DFT results

- aluminum (Al) in Fm-3m, substitutional P atom: r²SCAN point-defect relaxation volume from a 216-site supercell calculation -1.7 Å³, separation between the defect atom and its nearest Al neighbour 2.81 Å
- amorphous InGaZnO4, 24 Ga atoms, defect-free, quenched sample 5: LAK on r2SCAN geometries (remark: such values missed their lab check; a learned potential made the glass) absolute gallium-71 quadrupolar coupling C_Q averaged over all gallium atoms 16.7 MHz, mean gallium-71 quadrupolar coupling magnitude C_Q for the 18 atoms with 4 oxygen nearest neighbours 16.5 MHz, mean gallium-71 quadrupolar coupling magnitude C_Q for the 5 atoms with 5 oxygen nearest neighbours 19.1 MHz
- pristine TiN (100) facet, surface N atom (bonded to 5 Ti, and to C of the adsorbate; 0.1 Å below the adsorbate-free surface's top heavy atom) beside intact adsorbed CO2, coverage 0.86 per nm²: PBEsol ΔSCF on r2SCAN+rVV10 geometries (remark: its lab check passed, but had no case like this) nitrogen 1s electron binding energy below the Fermi level after calibration against a single experimental peak 397.99 eV, N 1s chemical shift referenced to the substrate's own N 1s line 0.56 eV
- near-interfacial V_O in an amorphous SiO2/InGaZnO4 bilayer, both layers amorphous, 6.3 Å into the amorphous InGaZnO4 from interface 2, total charge +2, reaction: H in the O vacancy + H on a nearby anion → the vacancy + H2: r²SCAN (remark: one path at one site in one model; the end is hardly a minimum; not checked against measurements) reverse reaction barrier 0.02 eV
- wurtzite Al0.75Sc0.25N doped with 25% Ga on the cation sites, stress-free, one quasi-random Al24Sc12Ga12N48 cell, uniform polarization reversal through the layered hexagonal structure: r2SCAN+rVV10 (remark: this method missed its lab check; real films switch at far lower fields) intrinsic coercive field for forward switching, from the steepest slope of the energy path 22.2 MV/cm, Ec (intrinsic, max. path slope, backward) 22.0 MV/cm
- Cu substituting for Al at the (101)[010] symmetric tilt grain boundary in θ-CuAl2, 4.34 solute atoms per nm²: r2SCAN + Landauer transport (remark: this method missed its lab check on pure metals' clean boundaries; a lower structure of the clean boundary exists; may not be converged) change in specific resistance relative to the clean grain boundary -0.066 fΩ m², specific resistance 0.602 fΩ m², mean electron reflectance 37.0 %, specific Landauer conductance (per unit area) 0.6151 ×10¹⁵ S/m²
- gas-phase dissociative ionization e⁻ + Ta(NtBu)F2 → Ta(NtBu)F + F⁺ + 2 e⁻: PBE0-D3(BJ)//ωB97X-D3(BJ) (remark: not checked against measurements) thermochemical reaction threshold ΔE(0 K) 23.98 eV
- molybdenum (Mo) in Im-3m, Cl hopping between interstitial positions, under 1 bar each of HCl and H2, as if the solution stayed dilute and no compound formed: PBEsol + harmonic transition-state theory on rescaled r2SCAN geometries and vibrations (remark: not checked against measurements) log10 P (permeability in atoms/m/s, T = 100 °C) -75.7, log10 P (permeability in atoms/m/s, T = 400 °C) -34.4, log10 P (permeability in atoms/m/s, T = 800 °C) -15.2
- amorphous In-Ga-Zn oxide (In:Ga:Zn = 2:3:1), O atom (bonded to 1 In and 2 Ga; 3.36 Å from the defect) at an O vacancy (charge 0; the missing O was bonded to 2 In and 1 Ga; nearest metals In at 2.2 Å, In at 2.3 Å, Ga at 2.9 Å, In at 3.0 Å and Zn at 3.4 Å): r²SCAN (remark: such values missed their lab check; a learned potential made the glass; it may ionize in a larger cell; the sign means little, as η is near 1) ¹⁷O quadrupole coupling C_Q (eQV_zz/h) -5.24 MHz, EFG asymmetry parameter η 0.92
- attack of HF2⁻ in water that splits the Si–O bond of the anionic borosilicate glass model cluster [SiF3–OB(OH)3]⁻, 3 further explicit waters, etchant at 1 mol/L, associative path: ωB97M-V/SMD//B3LYP-D4 (remark: this method missed its lab check; the change with temperature is unreliable; continuum solvation is poor at so high a charge) maximum Gibbs energy rise from the reactants or any minimum to a later transition state at 80 °C 45.3 kJ mol⁻¹, log10 of the Eyring rate constant per bond (s⁻¹) at 80 °C and 1 M etchant 6.2
- glassy Al2SiO5, reaction Al-O + H2O → Al-OH + H-O of one molecule with one Al-O bond, mean over 3 typical bonds: r2SCAN on r2SCAN+rVV10 geometries (remark: barely checked against measurements; a learned potential made the glass; probably about 0.2 eV too low, to judge by coupled cluster on molecules; the search is unsure in glasses with a metal; at some sites the attacked bond doesn't fully break) reaction barrier measured from the free molecule and the empty glass 1.88 eV
- hydroxylated m-ZrO2(-111) (4.5 bridging OH nm⁻²), reaction O-H* + SiCl4 → O-SiCl3* + HCl (first ligand exchange), 1.33 nm² cell: r2SCAN+rVV10 (remark: the saddle covers only part of the step) Bader atomic charge Q(O) of the reacting atom in the transition-state structure -1.44 e, Bader atomic charge Q(H) of the reacting atom in the transition-state structure 0.62 e, Bader atomic charge Q(Si) of the reacting atom in the transition-state structure 3.05 e, Bader atomic charge Q(Cl) of the reacting atom in the transition-state structure -0.71 e
- O(2×2)/Ru(0001) surface with hcp-site O at 1/4 ML coverage, C atom (bonded to O and 3 C) of intact adsorbed tBuOH, coverage 0.99 per nm²: r2SCAN+rVV10 d(C–O) 1.48 Å, shortest C–C bond length 1.51 Å, length of the longest carbon–carbon bond 1.52 Å, height z (z = 0 at the top heavy atom of the adsorbate-free surface) 2.3 Å
- bare TiSi2(001) in the C54 phase, bis(acetylacetonato)dioxomolybdenum adsorbed, 1.57 nm² cell, gas at 10 Pa: transition-state theory on optB88-vdW//r2SCAN+rVV10 (remark: not checked against measurements; includes a rearrangement of the surface; the slab has a lower form) log10 θeq of the intact molecule at 250 °C, neglecting reactions 0.0
- freestanding (110)-oriented film of TiO2 in the α-PbO2 structure (Pbcn, 5 cation layers thick), indexed on a 4.5 × 5.5 × 4.9 Å cell, bare: r2SCAN+rVV10 (remark: not checked against measurements; these methods wrongly put other TiO2 phases below rutile) energy above the bulk P42/mnm rutile phase 278.7 meV per cation, E_rel of the parent bulk (ref. bulk rutile, P42/mnm) -26.6 meV per cation
- free pair of neutral potassium and bismuth atoms, lowest electronic state found, relative to the separate atoms: scalar-relativistic PBE0 (remark: not checked against measurements; lacks spin-orbit coupling, which matters here) interatomic potential at 1.8 Å 10.80 eV, interatomic potential at 2 Å 5.413 eV, interatomic potential at 2.2 Å 2.795 eV, interatomic potential at 2.4 Å 1.135 eV, interatomic potential at 2.6 Å 0.127 eV, interatomic potential at 2.8 Å -0.529 eV